{"formula": "chalcopyrite silver aluminium sulfide", "sg": "I-42d, No. 122", "case": "Hf_Ag, substituted fraction x = 1/8", "xc": "r²SCAN", "lattice constant a [Å]": 5.740, "c-axis lattice parameter [Å]": 10.35, "average nearest-neighbor distance at the 4-coordinate dopant site [Å]": 2.535, "change in average atomic volume [%]": 0.388}
{"formula": "Ag3Cu4", "sg": "P1", "xc": "HSE03", "average DOS within approximately ±0.4 eV of the Fermi level [states/eV per atom]": 0.237}
{"formula": "KHSeO3 (potassium hydrogen selenite)", "sg": "P-1, No. 2", "case": "(110) surface, 10.0 Å thick film", "xc": "TASK", "E_vac − E_VBM [eV]": 6.55}
{"formula": "PdF4 (palladium tetrafluoride)", "sg": "I41md, No. 109", "case": "Ag_Pd, substituted fraction x = 1/8", "xc": "HISS", "computed widest gap in the density of states around EF [eV]": 2.475, "computed energy gap between occupied and unoccupied states [eV]": 2.475, "net spin magnetic moment per cell [Bohr magnetons]": 1, "maximum local spin moment [Bohr magnetons]": 0.355}